Formula; Case; Theory; Remark; Result
gas-phase reaction AgCl(NMe3) → AgCl + NMe3; -; a collision-limit estimate on ωB97M-V//PBE0-D3(BJ); not checked against measurements; "log10(k∞,max/s⁻¹) at 200 °C 4.3; log10(k∞,max/s⁻¹) at 300 °C 6.6; log10(k∞,max/s⁻¹) at 400 °C 8.3"
gas-phase reaction GaMeF2 → GaF2 + Me; -; a collision-limit estimate on PBE0-D3(BJ); not checked against measurements; "log10(k∞,max/s⁻¹) at 200 °C -17.2; log10(k∞,max/s⁻¹) at 300 °C -11.1; log10(k∞,max/s⁻¹) at 400 °C -6.8"
gas-phase reaction Rh(acac)3 → Rh(acac)2 + acac; acac: acetylacetonato; a collision-limit estimate on ωB97M-V//PBE0-D3(BJ); not checked against measurements; "log10(k∞,max/s⁻¹) at 200 °C -8.4; log10(k∞,max/s⁻¹) at 300 °C -3.0; log10(k∞,max/s⁻¹) at 400 °C 0.8"
gas-phase reaction Al(NMe2)2(OiPr) → Al(NMe2)(OiPr) + NMe2; -; a collision-limit estimate on r2SCAN-D4//PBE0-D3(BJ); not checked against measurements; "log10(k∞,max/s⁻¹) at 200 °C -18.2; log10(k∞,max/s⁻¹) at 300 °C -11.6; log10(k∞,max/s⁻¹) at 400 °C -6.9"
gas-phase reaction BF3(SMe2) → BF3 + Me2S; -; a collision-limit estimate on CCSD(T)//PBE0-D3(BJ); "not checked against measurements; at the collision or kT/h limit"; log10(k∞,max/s⁻¹) at 200 °C 13.0
gas-phase reaction TaEt2 → TaEt + Et; -; a collision-limit estimate on r2SCAN-D4//PBE0-D3(BJ); not checked against measurements; "log10(k∞,max/s⁻¹) at 200 °C -12.8; log10(k∞,max/s⁻¹) at 300 °C -7.1; log10(k∞,max/s⁻¹) at 400 °C -3.1"
the gas-phase reaction InH3(AsH3) → InH3 + AsH3; -; a collision-limit estimate on PBE0-D3(BJ); not checked against measurements; "log10(k∞,max/s⁻¹) at 200 °C 11.8; log10(k∞,max/s⁻¹) at 300 °C 12.5; log10(k∞,max/s⁻¹) at 400 °C 12.9"
gas-phase reaction Cr(C6H6)(CO)3 → Cr(CO)3 + C6H6; -; a collision-limit estimate on ωB97M(2)//PBE0-D3(BJ); "not checked against measurements; far from the other functionals; a ground state's spin is unsure"; "log10(k∞,max/s⁻¹) at 200 °C -27.4; log10(k∞,max/s⁻¹) at 300 °C -18.9; log10(k∞,max/s⁻¹) at 400 °C -12.9"
the gas-phase reaction ScCp2(NiPr2) → ScCp2 + NiPr2; -; a collision-limit estimate on r2SCAN-D4//PBE0-D3(BJ); not checked against measurements; "log10(k∞,max/s⁻¹) at 200 °C -9.4; log10(k∞,max/s⁻¹) at 300 °C -4.1; log10(k∞,max/s⁻¹) at 400 °C -0.4"
gas-phase reaction SnMe2 → SnMe + Me; -; a collision-limit estimate on r2SCAN-D4//PBE0-D3(BJ); "not checked against measurements; spin-orbit coupling is treated only roughly"; "log10(k∞,max/s⁻¹) at 200 °C -6.2; log10(k∞,max/s⁻¹) at 300 °C -2.1; log10(k∞,max/s⁻¹) at 400 °C 0.8"
gas-phase reaction Hf(OiPr)4 → Hf(OiPr)3 + OiPr; -; a collision-limit estimate on ωB97M(2)//PBE0-D3(BJ); not checked against measurements; "log10(k∞,max/s⁻¹) at 200 °C -34.5; log10(k∞,max/s⁻¹) at 300 °C -24.8; log10(k∞,max/s⁻¹) at 400 °C -18.0"
the gas-phase reaction Al(NMe2)2(OH) → Al(NMe2)(OH) + NMe2; -; a collision-limit estimate on r2SCAN-D4//PBE0-D3(BJ); not checked against measurements; "log10(k∞,max/s⁻¹) at 200 °C -18.4; log10(k∞,max/s⁻¹) at 300 °C -11.8; log10(k∞,max/s⁻¹) at 400 °C -7.2"
the gas-phase reaction Hf(NMe2)3(OEt) → Hf(NMe2)3 + OEt; -; a collision-limit estimate on PBE0-D3(BJ); not checked against measurements; "log10(k∞,max/s⁻¹) at 200 °C -34.1; log10(k∞,max/s⁻¹) at 300 °C -24.8; log10(k∞,max/s⁻¹) at 400 °C -18.2"
gas-phase reaction Ta(NMe2) → Ta + NMe2; -; a collision-limit estimate on PBE0-D3(BJ); "not checked against measurements; spin-orbit coupling is treated only roughly"; "log10(k∞,max/s⁻¹) at 200 °C -17.4; log10(k∞,max/s⁻¹) at 300 °C -11.5; log10(k∞,max/s⁻¹) at 400 °C -7.4"
the gas-phase reaction Fe(C6H6)(chd) → Fe(C6H6) + chd; chd: 1,3-cyclohexadiene; a collision-limit estimate on PBE0-D3(BJ); "not checked against measurements; the functionals disagree widely"; "log10(k∞,max/s⁻¹) at 200 °C -2.9; log10(k∞,max/s⁻¹) at 300 °C 1.1; log10(k∞,max/s⁻¹) at 400 °C 3.9"
gas-phase reaction Ru(thd)3 → Ru(thd)2 + thd; thd: 2,2,6,6-tetramethyl-3,5-heptanedionato; a collision-limit estimate on r2SCAN-D4//PBE0-D3(BJ); not checked against measurements; "log10(k∞,max/s⁻¹) at 200 °C -15.5; log10(k∞,max/s⁻¹) at 300 °C -8.8; log10(k∞,max/s⁻¹) at 400 °C -4.2"